Calculated properties

outward diffusion of F at the Al-terminated γ-TiAl(110) surface, indices of the four-atom cell, 1.5 F atoms/nm², from its most stable site 2.15 to 5 Å deep to that up to 2.15 Å deep | r²SCAN+rVV10 + harmonic transition-state theory on rescaled rev-vdW-DF2 geometries and vibrations (remark: not checked against measurements; the slab may have a lower magnetic state) | decimal logarithm of the rate constant k in reciprocal seconds at 200 °C 8.6 | decimal logarithm of the rate constant k in reciprocal seconds at 300 °C 9.3 | decimal logarithm of the rate constant k in reciprocal seconds at 400 °C 9.8
the gas-phase reaction Al(CH3)BrCl → AlCl + CH3Br | transition-state theory on PBE0-D3(BJ) with Lindemann falloff (remark: the same calculation in ωB97M-V missed its lab check on main-group rates) | lg(k/s⁻¹) at 300 °C in 100 Pa of N2 -23.4
a-GeS2, reaction Ge-S + HF → Ge-F + H-S of one molecule with one Ge-S bond, one representative site, d(Ge–S) = 2.26 Å, ∠Ge–S–Ge = 82°, attacked Ge bound to 4 S, leaving S to 2 Ge | transition-state theory on r²SCAN+rVV10 (remark: not checked against measurements; a learned potential made the glass; may be several orders of magnitude too high; no tunnelling or back reaction) | log10 of the rate constant in s⁻¹ from the pre-reaction complex at 25 °C -2.5 | log10 of the rate in s⁻¹, normalized per bond, at the equilibrium gas loading for 1 bar and 25 °C -9.9
near-surface O migration away from the bulk at Al-terminated θ-CuAl2(001), adsorbate density 5.5 O nm⁻² (4/cell), subsurface-to-surface path of the weakest-bound atom between its lowest-energy sites, initial depth up to 2.15 Å, remaining adsorbates on the surface | r²SCAN+rVV10 + harmonic transition-state theory on rescaled rev-vdW-DF2 geometries and vibrations (remark: not checked against measurements) | decimal logarithm of the rate constant k in reciprocal seconds at 200 °C 2.1 | decimal logarithm of the rate constant k in reciprocal seconds at 300 °C 4.0 | decimal logarithm of the rate constant k in reciprocal seconds at 400 °C 5.3
gas-phase reaction Al(CH3)2I → Al(CH2)I + CH4 | transition-state theory on PBE0-D3(BJ) with Lindemann falloff (remark: the same calculation in ωB97M-V missed its lab check on main-group rates) | lg(k/s⁻¹) at 300 °C in 100 Pa of N2 -16.5
hydrogenated amorphous SiCN with 21 atomic percent hydrogen (simulated as Si46N32C26H28), reaction Si-H + H2O → Si-OH + H2 of one molecule with one Si-H bond, attack at Si bearing 1 H, 1 N and 2 C, leaving H attached to 1 Si, at one 1.49 Å bond selected for a low-energy TS | transition-state theory on r²SCAN+rVV10 (remark: not checked against measurements; the glass is a bond-switching model; other bonds change too; this glass's gap and easiest reactions may be those of defects; may be several orders of magnitude too high; no tunnelling or back reaction) | log10 of the rate constant in s⁻¹ from the pre-reaction complex at 25 °C -17.1 | log10 of the rate in s⁻¹, normalized per bond, at the equilibrium gas loading for 1 bar and 25 °C -17.1
inward hopping of H at the Pt (111) facet, the most weakly bound atom of an adsorbed layer of 14.8 H atoms/nm² (7 per cell), with the others left on the surface, from its most stable site up to 2.15 Å deep to that 2.15 to 4.3 Å deep, no tunneling | RPBE + harmonic transition-state theory on rescaled rev-vdW-DF2 geometries and vibrations (remark: not checked against measurements) | decimal logarithm of the rate constant k in reciprocal seconds at 200 °C 10.5 | decimal logarithm of the rate constant k in reciprocal seconds at 300 °C 10.9 | decimal logarithm of the rate constant k in reciprocal seconds at 400 °C 11.2
the gas-phase reaction Al(CH3CH(CH2)CH3)2(EtCp) → AlH(CH3CH(CH2)CH3)(EtCp) + CH3C(CH2)CH3 | transition-state theory on ωB97M(2)//PBE0-D3(BJ) with Lindemann falloff (remark: the same calculation in ωB97M-V missed its lab check on main-group rates) | lg(k/s⁻¹) at 300 °C in 100 Pa of N2 -0.1
inward diffusion of B at the Si-terminated CoSi2(111) surface, 2.0 B atoms/nm², from its most stable site on the surface to that up to 2.58 Å deep | RPBE + harmonic transition-state theory on rescaled rev-vdW-DF2 geometries and vibrations (remark: not checked against measurements; the thin clean slab is slightly more stable with its upper planes slid) | decimal logarithm of the rate constant k in reciprocal seconds at 200 °C -1.8 | decimal logarithm of the rate constant k in reciprocal seconds at 300 °C 0.7 | decimal logarithm of the rate constant k in reciprocal seconds at 400 °C 2.5
inward migration of boron at the Al/Sc-terminated (111) surface of Al3Sc, B at 1.1 at./nm², from its strongest binding site on the surface to its strongest within 2.15 Å below it | RPBE + harmonic transition-state theory on rescaled rev-vdW-DF2 geometries and vibrations (remark: not checked against measurements) | decimal logarithm of the rate constant k in reciprocal seconds at 200 °C 4.8 | decimal logarithm of the rate constant k in reciprocal seconds at 300 °C 6.3 | decimal logarithm of the rate constant k in reciprocal seconds at 400 °C 7.4
a-TiO2, reaction Ti-O + NH3 → Ti-NH2 + H-O of one molecule with one Ti-O bond, one bond selected for low E_TS, r = 1.92 Å, CN(attacked Ti) = 5 O, CN(leaving O) = 3 Ti, θ(Ti–O–Ti) = 105° and 114° relative to the bond | transition-state theory on r²SCAN+rVV10 (remark: not checked against measurements; a learned potential made the glass; other bonds change too; the search is unsure in glasses with a metal; includes the molecule's move from another atom, where it may react more easily; the attacked bond doesn't fully break; no tunnelling or back reaction) | log10 of the rate constant in s⁻¹ from the pre-reaction complex at 400 °C 4.7 | log10 of the rate constant in s⁻¹ from the pre-reaction complex at 900 °C 8.2
outward diffusion of O at the Si-terminated MnP-type RhSi(011) surface, axes b < a < c, 1.3 O atoms/nm², from its most stable site up to 2.15 Å deep to that on the surface | r²SCAN+rVV10 + harmonic transition-state theory on rescaled rev-vdW-DF2 geometries and vibrations (remark: not checked against measurements) | decimal logarithm of the rate constant k in reciprocal seconds at 200 °C 3.3 | decimal logarithm of the rate constant k in reciprocal seconds at 300 °C 5.0 | decimal logarithm of the rate constant k in reciprocal seconds at 400 °C 6.2